| formula | system | functional | remark | core-level Pd 3d5/2 binding energy (from the Fermi level, calibrated to one measured line) [eV] | core-level Pd 3d5/2 binding-energy shift (relative to the substrate's own line) [eV] |
|---|---|---|---|---|---|
| clean Pd(111) | surface Pd atom (bonded to H and 9 Pd, and to As of the adsorbate; 0.1 Å above the adsorbate-free surface's top heavy atom) beside reacted AsH3 (split into As (on Pd) and 3 × H (on Pd)), coverage = 0.95/nm2 | RPBE ΔSCF on r2SCAN+rVV10 geometries | its lab check passed, but had no case like this; other products may be lower | 335.86 | 0.77 |